Computed values

tetragonal ruthenium niobium nitride (RuNbN₂) (P4/mmm, #123), at 6 GPa by GGA-PBEsol => electronic DOS in a window of about ±0.2 eV centered on the Fermi energy 0.532 states/eV per atom, Fermi velocity averaged over the Fermi surface 4.040 10⁵ m/s
monoclinic platinum palladium silicide (Pt₃PdSi₄) (Pm, #6), same cell size and shape as Pt₃NiSi₄ by LDA => electronic DOS in a window of about ±0.2 eV centered on the Fermi energy 0.216 states/eV per atom